DFT results

According to r2SCAN+rVV10, H2S/graphene (one molecule, free-standing sheet, one C6 ring missing, 6 rim C replaced by N) (in its physisorption well on the way out) (remark: the molecule can also react with the sheet) has an out-of-plane distance of the mass center from the middle plane of the sheet of 2.24 Å, an in-plane c.m. offset from the middle of the defect of 0.24 Å, an angle between the line from the molecule's S to the mean of its H and the normal that points away from the sheet of 113 degrees, a net Bader charge on the molecule of 0.01 e, a shortest interatomic distance between the molecule's sulfur and the sheet's nitrogen of 3.44 Å and a shortest interatomic distance between the molecule's hydrogen and the sheet's nitrogen of 2.85 Å.

At the r2SCAN+rVV10 level, a single O2 molecule on a free-standing h-BN monolayer with a pore formed by removing one six-membered ring and passivating each of the 6 edge atoms with one H (dissociated and chemisorbed) (remark: bonds of the sheet break open; the molecule pulls one of the sheet's atoms from its place; one such state, which may not be the lowest) shows an out-of-plane distance of the mass center from the middle plane of the sheet of 0.00 Å, an in-plane c.m. offset from the middle of the defect of 0.89 Å, a Bader charge of the molecule's atoms together of -2.87 e, a shortest interatomic distance between the molecule's oxygen and the sheet's boron of 1.38 Å, a shortest interatomic distance between the molecule's oxygen and the sheet's hydrogen of 0.97 Å and a O-O distance between the molecule's formerly bonded atoms of 3.643 Å.